Simulation summary

Al₀.₂₅Ga₀.₇₅N (101̄0) surface, otherwise clean, reaction H* + H* → H2(g) (recombinative desorption) at two bonded surface atoms (Ga-H and N-H), A = 1.29 nm² per surface cell by transition-state theory on HSE06-D3(BJ)//r2SCAN+rVV10 (remark: r2SCAN+rVV10 missed its lab check on barriers; one random arrangement of the alloy) → log10 of the rate constant of crossing the barrier in s⁻¹ (700 °C) 0.9, log10 of the rate constant of crossing the barrier in s⁻¹ (900 °C) 3.0, log10 of the rate constant of crossing the barrier in s⁻¹ (1100 °C) 4.5
GaAs, defect pair of a vacancy on the As sublattice and a Si-on-As substitution (V(As)–Si(As)), charge 0, atom: As with 4 Ga at 2.40 to 2.48 Å, 4.1 Å from the defect by r2SCAN ΔSCF (remark: such values missed their lab check; one k-point can split like atoms by about 0.3 eV) → core-level As 3d binding-energy shift (relative to the perfect crystal) 0.19 eV, initial-state part of the As 3d shift (relative to the perfect crystal) 0.21 eV, final-state (screening) part of the As 3d shift (relative to the perfect crystal) -0.02 eV
monoclinic HfO₂ [No. 14], Au in an interstitial position (Auᵢ), overall spin moment 1 μB when the defect charge is +2, 0 μB when it is +1 by DD-r2SCAN + one-dimensional multiphonon theory with HSE06 coupling (remark: one charge is never the lowest (negative U); one vibration describes it poorly; the host also self-traps holes; such values missed their lab check badly, and real capture can be far faster) → direct multiphonon capture cross-section at 300 K (hole capture at charge +1) 2.4e-20 cm²
pristine (0001) facet of α-phase Al₂O₃, surface Al atom (bonded to 3 O, and to N of the adsorbate; 0.4 Å above the adsorbate-free surface's top heavy atom) beside reacted SiH3(NiPr2) (split into C6H16NSi (on Al and O) and H (on Al)), θ = 0.73 nm⁻² by PBEsol ΔSCF on r2SCAN+rVV10 geometries (remark: its lab check passed, but had no case like this; its calibration, in a metal, may not carry over; other products may be lower) → core-level Al 2p3/2 binding energy (from the vacuum level of the adsorbate-free surface, calibrated to one measured line) 78.82 eV
reaction 1/2 [Al(N(CH3)2)3]2(g) + CoCp(CO)2(g) + H2(g) → CoAl(s) + CH3CHCH2(g) + 3 CH3NCH2(g) + C2H4(g) + 2 CO(g) by ωB97M-V with measured sublimation enthalpies and rev-vdW-DF2's formation energy of the solid (remark: this method missed its lab check) → reaction enthalpy at 298 K 3.28 eV
a-InGaZnO (In:Ga:Zn = 5:1:6), Zn atom (bonded to 4 O at 1.97 to 2.05 Å), undefected host, quenched structure no. 2 by LAK on r2SCAN geometries (remark: such values missed their lab check; a learned potential made the glass) → quadrupole coupling C_Q of ⁶⁷Zn 17.1 MHz
the gas-phase dissociation SnH2(PMe3) → SnH2 + PMe3 by PBE0-D3(BJ)//ωB97X-D3(BJ) (remark: not checked against measurements) → bond dissociation energy at 0 K 1.31 eV
a-InGaZnO (In:Ga:Zn = 1:1:2), Zn atom (bonded to 4 O and 1 H; to 4 O without the defect; 2.09 Å from the defect) at interstitial H (charge -1; as H on metal; nearest metals Ga at 1.6 Å, Zn at 2.1 Å, Zn at 3.0 Å, In at 3.2 Å and Zn at 3.3 Å) by HSE06 on r2SCAN geometries (remark: such values missed their lab check; a learned potential made the glass; usually not the lowest form at this charge; includes a lasting rearrangement of the glass) → quadrupole coupling C_Q of ⁶⁷Zn -24.2 MHz